Computed values

| Crystal | Space group | Case | Functional | Result | measured |
|---|---|---|---|---|---|
| BeZn₃Te₄ | I4̄2m, no. 121 | (1 0 0)-oriented surface, film 11.9 angstroms in thickness | r²SCAN+D3(BJ) | calculated lowest direct band-gap energy E_dir 1.322 eV | - |
| trigonal bismuth fluoride | - | (0001)-oriented surface, film 7.2 angstroms in thickness | r2SCAN meta-GGA | calculated lowest direct band-gap energy E_dir 5.369 eV | - |
| In₂Ga₃P₂Sb₃ | Cm, no. 8 | (0 1 0)-oriented surface, film 4.2 angstroms in thickness | HISS+SOC | calculated lowest direct band-gap energy E_dir 2.366 eV | - |
| LiSrAs | Pnma, no. 62 | (0 1 0)-oriented surface, film 6.7 angstroms in thickness | BEEF-vdW | calculated lowest direct band-gap energy E_dir 0.996 eV | - |
| Li2TeI6 | R-3 | sheet, 1 layer | HSE06+D3 | calculated lowest direct band-gap energy E_dir 2.895 eV; orientationally averaged effective hole mass (harmonic average) 1.423 mₑ | - |
| WMoS₂Te₂ | Pm, no. 6 | - | HSE06 hybrid DFT | calculated lowest direct band-gap energy E_dir 1.448 eV | - |
| beta-CsBiS2 | P21/c | - | HSE12s | calculated lowest direct band-gap energy E_dir 2.489 eV | band gap 1.43 eV (β, CsSbS2 type) |
| Zr₃TiO₈ | Cmmm, no. 65 | (0 1 0)-oriented surface, film 10.2 angstroms in thickness | HSE06 hybrid DFT | calculated lowest direct band-gap energy E_dir 3.488 eV | - |
| TlCl₂Br | Cm, no. 8 | - | GLLB-SC | calculated lowest direct band-gap energy E_dir 3.498 eV | - |
| K₄AgCl₅ | I4, no. 79 | (1 0 0)-oriented surface, film 14.3 angstroms in thickness | N12-SX | calculated lowest direct band-gap energy E_dir 4.539 eV | - |
| FrLiHgSe₂ | I4̄m2, no. 119 | (1 0 0)-oriented surface, film 8.8 angstroms in thickness | DFT (PBEsol) | calculated lowest direct band-gap energy E_dir 1.394 eV | - |
| NaGeP | P63mc | (11-20) surface, 9.0 Å film | HSE06 hybrid DFT | calculated lowest direct band-gap energy E_dir 0.879 eV | - |